Calculated properties

According to HSE, antisite P on the Ga sublattice in GaP (charge +1, spin 1/2, about C3v symmetry, nucleus: P with 4 P at 2.25 to 2.57 Å, part of the defect, 2.57 Å from the atom with the most spin) (remark: the isotropic part lacks core polarization) has a principal ³¹P hyperfine value (smallest in size) of 2238 MHz, a principal ³¹P hyperfine value (middle in size) of 2238 MHz and a principal ³¹P hyperfine value (largest in size) of 2325 MHz.